DFT results

3R-molybdenum(IV) sulfide in #160, sheet, 2 layers
functional: non-SCC DFTB+LJ (tight binding)
hole effective mass mh* harmonically averaged over directions: 0.672 m₀